| crystal | system | method | remark | result |
|---|---|---|---|---|
| MFM capacitor at V = 0 (film: Pca21 HfO2 (001), both electrodes: NbN (111) with Nb termination) | abrupt monodomain MFM stack, ferroelectric of 8 cation layers, rs-NbN strained to its lattice, P with respect to cubic fluorite | r2SCAN+rVV10 | this method missed its lab check; includes any change in the interface's bonding | change in electron Schottky barrier height on polarization reversal (P away from minus toward the electrode) -0.85 eV; effective electrode screening length (λ_eff) -0.059 Å |
| a shorted capacitor of polar (Pca21) Hf0.5Zr0.5O2 (001) between W(110) electrodes | 8 cation planes thick, ordered alloy, bcc W strained to fit the film, single domain, polarization counted from cubic fluorite, with Ge in place of all the outermost cations at its top interface, at the top electrode | LDA on r2SCAN+rVV10 geometries | the same calculation in r2SCAN+rVV10 missed its lab check; an interface reacted; includes any change in the interface's bonding | change in electron Schottky barrier height on polarization reversal (P away from minus toward the electrode) 1.21 eV |